Calculated properties

When the lanthanum lead zirconium oxide La$_{2}$PbZrO$_{6}$ (R$\bar{3}$) is calculated with GGA-PBE, the crystallographic density D$_{x}$ is 6.640 g/cc, the average nearest-neighbor distance is 2.217 angstrom, the unit-cell edge length a is 6.224 angstrom, the lattice constant c is 15.03 angstrom and the average nearest-neighbor distance at the 6-coordinate Zr site is 2.125 angstrom. When tungsten triselenide (WSe$_{3}$) (P4/ncc) is calculated with GGA-PBE, the crystallographic density D$_{x}$ is 5.325 g/cc, the average nearest-neighbor distance is 2.366 angstrom, the unit-cell edge length a is 6.240 angstrom, the lattice constant c is 13.48 angstrom and the d$_{avg}$ (Se site to first-shell neighbours) is 2.432 angstrom.